Calculated properties

Crystal & Method & Remark & Result \\
\hline
Zn-doped SnO$_{2}$ glass (23 cation % Zn) & r²SCAN with HSE06's shift & a learned potential made the glass & RI at 633 nm 2.080 \\
amorphous Si57Al35Zr8 oxynitride with 55% N & r²SCAN with HSE06's shift & a learned potential made the glass & computed Tauc gap 4.43 eV; RI at 633 nm 1.921 \\
amorphous Ge27Sb20S28Se25 & r²SCAN with HSE06's shift & a learned potential made the glass & RI at 1550 nm 3.057 \\
C:H glass (8 at.% H, 2.724 g/cm3) & r²SCAN+rVV10 & a learned potential made the glass & elastic modulus (E) 493 GPa; mean coordination number (MCN) 3.46; bond length (mean) 1.503 Å; formation energy 0.546 eV/atom; hydrostatic stress (compression positive) 5.7 GPa \\